{"compound": "ordered Hf0.75Zr1.25S", "space_group": "#8", "method": "DFT (r2SCAN)", "mean distance from Zr to its 3 nearest neighbours [Å]": 2.593, "mean distance from Hf to its 3 nearest neighbours [Å]": 2.584}
{"compound": "Hf2Zr4Ga3N3", "space_group": "#1", "method": "DFT (r2SCAN)", "mean distance from Zr to its 3 nearest neighbours [Å]": 2.274}